{"formula": "L12 Co₃W", "xc": "DFT-r2SCAN", "magnetic moment per atom [μ_B/atom]": 0.3}
{"formula": "AlNi₁₂V₃", "sg": "P4/mmm", "xc": "DFT-r2SCAN", "magnetic moment per atom [μ_B/atom]": 0.0}
{"formula": "MnCa₅Br₁₂", "sg": "C2/m", "xc": "r²SCAN+U+rVV10", "magnetic moment per atom [μ_B/atom]": 0.3}
{"formula": "CoLiCl₃", "sg": "P2₁/m", "xc": "r²SCAN+U+rVV10", "magnetic moment per atom [μ_B/atom]": 0.0}
{"formula": "MnNaP₂O₇", "sg": "P2₁", "xc": "r²SCAN+U", "magnetic moment per atom [μ_B/atom]": 0.4}
{"formula": "Y4RuAl", "sg": "C2/c", "xc": "DFT-r2SCAN", "magnetic moment per atom [μ_B/atom]": 0.1}
{"formula": "NiK₄As₂", "sg": "R3̄m", "xc": "r²SCAN+rVV10", "magnetic moment per atom [μ_B/atom]": 0.0}
{"formula": "InBa₄O", "sg": "Cmcm", "xc": "r²SCAN+rVV10", "magnetic moment per atom [μ_B/atom]": 0.2}
{"formula": "U₂Tl₃KS₆", "sg": "C2/m", "xc": "r²SCAN+rVV10", "magnetic moment per atom [μ_B/atom]": 0.0}
{"formula": "WUB₄", "sg": "Cmmm", "xc": "DFT-r2SCAN", "magnetic moment per atom [μ_B/atom]": 0.0}
{"formula": "WFePt2", "sg": "Pmmm", "xc": "DFT-r2SCAN", "magnetic moment per atom [μ_B/atom]": 0.0}
{"formula": "NiCoSc₂", "sg": "Fm3̄m", "xc": "DFT-r2SCAN", "magnetic moment per atom [μ_B/atom]": 0.3}
{"formula": "MnGe6Se8", "sg": "R-3", "xc": "r²SCAN+rVV10", "magnetic moment per atom [μ_B/atom]": 0.2}
{"formula": "In₄Zn₂La₃", "sg": "C2/m", "xc": "DFT-r2SCAN", "magnetic moment per atom [μ_B/atom]": 0.1}
{"formula": "GaWRu₂", "sg": "Fm3̄m", "xc": "DFT-r2SCAN", "magnetic moment per atom [μ_B/atom]": 0.2}
{"formula": "Al₈Ga₂Cr", "sg": "C2/m", "xc": "DFT-r2SCAN", "magnetic moment per atom [μ_B/atom]": 0.0}
{"formula": "ZrCrPd14", "sg": "P4/mmm", "xc": "DFT-r2SCAN", "magnetic moment per atom [μ_B/atom]": 0.0}
{"formula": "Al₇Mn₅Hf", "sg": "Imm2", "xc": "DFT-r2SCAN", "magnetic moment per atom [μ_B/atom]": 0.0}
{"formula": "BiCoY₄", "sg": "C2/c", "xc": "DFT-r2SCAN", "magnetic moment per atom [μ_B/atom]": 0.0}
{"formula": "PdCuP₂O₇", "sg": "C2", "xc": "DFT-r2SCAN", "magnetic moment per atom [μ_B/atom]": 0.0}
{"formula": "Ti₂CeBaO₅", "sg": "P4/mmm", "xc": "r²SCAN+U", "magnetic moment per atom [μ_B/atom]": 0.0}
{"formula": "MnMgNa₂F₆", "sg": "P2₁/c", "xc": "r²SCAN+U", "magnetic moment per atom [μ_B/atom]": 0.5}
{"formula": "Rh₅FeSc₄", "sg": "P4/mmm", "xc": "DFT-r2SCAN", "magnetic moment per atom [μ_B/atom]": 0.0}
{"formula": "Pu₂NpNa₃Se₆", "sg": "C2/m", "xc": "r²SCAN+rVV10", "magnetic moment per atom [μ_B/atom]": 1.2}